Simulation summary

Task: estimate the r2SCAN result for Cs$_{2}$NaIrF$_{6}$ [R-3m].
Answer: cell volume per atom 17 Å3/atom

Q: What does r²SCAN+rVV10 give for BaHoAgSe$_{3}$ [Cmcm]?
A: The cell volume per atom is 26 Å3/atom.

Task: estimate the r2SCAN result for NaMnSeS [Pmmn].
Answer: cell volume per atom 20 Å3/atom

Task: estimate the r²SCAN+rVV10 result for Rb$_{2}$GeTeS$_{2}$ [C2/m].
Answer: cell volume per atom 33 Å3/atom